## tetragonal ZrScN₂ in I4₁/amd
DFT-r2SCAN results
phonon-limited resistivity at 300 K: 13.1 μΩ cm

## tetragonal Ag₂Sc in I4/mmm
DFT-PBEsol results
phonon-limited resistivity at 300 K: 9.3 μΩ cm

## tetragonal HgTh₂ in I4/mcm
DFT-r2SCAN results
phonon-limited resistivity at 300 K: 43.9 μΩ cm

## tetragonal Al₂MgBaSi in I4mm
DFT-PBEsol results
phonon-limited resistivity at 300 K: 60.7 μΩ cm

## tetragonal RuBaBH in P4/nmm
DFT-PBEsol results
phonon-limited resistivity at 300 K: 176.0 μΩ cm

## LiPtIn2 in Fm-3m
DFT-PBEsol results
phonon-limited resistivity at 300 K: 10.8 μΩ cm

## TaH in Cccm
DFT-PBEsol results
phonon-limited resistivity at 300 K: 8.9 μΩ cm

## tetragonal InCuPt₂ in P4/mmm
DFT-PBEsol results
phonon-limited resistivity at 300 K: 7.4 μΩ cm